Calculated properties

* SrAg2SnSe4 (I222, no. 23), valence-band holes: HSE06+SOC Seebeck coefficient S at T = 600 K and doping concentration 1e+18 cm⁻³ 455 μV K⁻¹, Seebeck coefficient S at T = 600 K and doping concentration 1e+19 cm⁻³ 263 μV K⁻¹, Seebeck coefficient S at T = 600 K and doping concentration 1e+20 cm⁻³ 101 μV K⁻¹
* MgHgTe2 (I-42d), holes: r²SCAN+SOC Seebeck coefficient S at T = 600 K and doping concentration 1e+18 cm⁻³ 590 μV K⁻¹, Seebeck coefficient S at T = 600 K and doping concentration 1e+19 cm⁻³ 393 μV K⁻¹, Seebeck coefficient S at T = 600 K and doping concentration 1e+20 cm⁻³ 205 μV K⁻¹, Seebeck coefficient S at T = 600 K and doping concentration 1e+21 cm⁻³ 74 μV K⁻¹
* chalcopyrite BeGeAs2, valence-band holes: HSE06+SOC Seebeck coefficient S at T = 600 K and doping concentration 1e+18 cm⁻³ 536 μV K⁻¹, Seebeck coefficient S at T = 600 K and doping concentration 1e+19 cm⁻³ 342 μV K⁻¹, Seebeck coefficient S at T = 600 K and doping concentration 1e+20 cm⁻³ 169 μV K⁻¹, Seebeck coefficient S at T = 600 K and doping concentration 1e+21 cm⁻³ 64 μV K⁻¹
* Ba4Bi2O (I4mm, no. 107), electron transport: r²SCAN+SOC (remark: The undoped crystal's own electrons and holes change the coefficient by 10 μV/K or more up to 10¹⁸ per cm³ at 600 K and up to 10¹⁹ at 900 K, and the second set's often at heavier doping and lower temperature too. Those values hang on the gap, and on giving electrons and holes the same relaxation time. r2SCAN usually makes a gap too narrow. HSE06 gives these bands a gap of 0.49 eV) Seebeck coefficient S at T = 600 K and doping concentration 1e+18 cm⁻³ -309 μV K⁻¹, Seebeck coefficient S at T = 600 K and doping concentration 1e+19 cm⁻³ -230 μV K⁻¹, Seebeck coefficient S at T = 600 K and doping concentration 1e+20 cm⁻³ -103 μV K⁻¹, Seebeck coefficient S at T = 600 K and doping concentration 1e+21 cm⁻³ -68 μV K⁻¹